Simulation summary

* amorphous indium gallium zinc oxide with an atomic ratio of In:Ga:Zn = 3:2:1, O atom (bonded to 3 In and 1 Ga; 2.65 Å from the defect) at interstitial H (charge -1; as H on metal; nearest metals In at 1.9 Å, In at 2.0 Å, Ga at 2.8 Å, Ga at 3.0 Å and In at 3.5 Å): HSE06 on r2SCAN geometries (remark: such values missed their lab check; a learned potential made the glass; the structure isn't a minimum in HSE06; usually not the lowest form at this charge) ¹⁷O quadrupolar coupling constant C_Q -2.04 MHz
* amorphous indium gallium zinc oxide with an atomic ratio of In:Ga:Zn = 2:1:3, O atom (bonded to 3 In and 1 Ga; 3.62 Å from the defect) at interstitial H (charge +1; as a hydroxyl; nearest metals Ga at 2.4 Å, In at 2.6 Å, In at 2.7 Å, In at 2.8 Å and In at 3.1 Å): DFT-r2SCAN (remark: such values missed their lab check; a learned potential made the glass) ¹⁷O quadrupolar coupling constant C_Q -2.91 MHz, EFG asymmetry parameter η 0.70
* amorphous In-Ga-Zn oxide (In:Ga:Zn = 1:3:2), O atom (bonded to 1 In, 1 Ga and 2 Zn at 1.84 to 2.62 Å), defect-free, quenched sample 5: LAK on r2SCAN geometries (remark: such values missed their lab check; a learned potential made the glass) ¹⁷O quadrupolar coupling constant C_Q -2.59 MHz
* In-Zn-O in the amorphous phase (In:Zn at. ratio 1:2), O atom (bonded to 4 Zn at 1.91 to 2.13 Å), quenched sample no. 2, free of defects: DFT-r2SCAN (remark: such values missed their lab check; a learned potential made the glass) ¹⁷O quadrupolar coupling constant C_Q 3.24 MHz, EFG asymmetry parameter η 0.42